- Co(0001) (clean surface), surface Co atom (bonded to 9 Co, and to F of the adsorbate; level with the adsorbate-free surface's top heavy atom; one of 6 alike) beside reacted ClF3 (split into Cl (on Co) and 3 × F (on Co)), coverage 1.19 per nm²: r²SCAN+rVV10 (remark: other products may be lower) d_min(Co–Co) 2.40 Å, max. Co-Co bond distance 2.57 Å, distance from surface Co to the bonded F atom of the adsorbate 2.02 Å